Task: estimate the HSE06 ΔSCF on r2SCAN+rVV10 geometries result for a surface Hf atom (bonded to 6 O, and to F of the adsorbate; 1.6 Å below the adsorbate-free surface's top heavy atom; one of 2 alike) beside intact adsorbed TaF5 on OH-terminated m-HfO2(-111) (terminal OH: 2.3 nm⁻², bridging OH: 2.3 nm⁻²) (adsorbed at an areal density of 0.76/nm²) (remark: its lab check passed, but had no case like this; partly dissociated, with a bond stretched by over 18%; its calibration, in a metal, may not carry over; a bond of the surface opens; less sure for a transition metal in a compound).
Answer: Hf 4f7/2 core-level binding energy (CLBE, from the surface's pre-adsorption vacuum level, aligned to one measured peak) 21.73 eV